DFT results

HgKPRb (space group P6_3mc, No. 186) was studied in PET-OMat-S (machine-learned potential), where its average volume per atom equals 33 Å³/atom. CdCuGaS3 (space group Cm, No. 8) was studied in HLE16, where its direction-averaged optical dielectric constant equals 5.226 and its long-wavelength index of refraction (isotropic average) equals 2.286.